DFT results

In<sub>4</sub>Ga<sub>3</sub>P<sub>7</sub> in R3m; DFT-PBE; lattice parameter a 4.076 Å; lattice parameter c 70.15 Å; mass density 4.369 g cm⁻³; average nearest-neighbor distance 2.459 Å
BiSbSe<sub>2</sub> in P3m1; PBE+D3(BJ); lattice parameter a 4.160 Å; lattice parameter c 22.41 Å; mass density 7.247 g cm⁻³; average nearest-neighbor distance 2.892 Å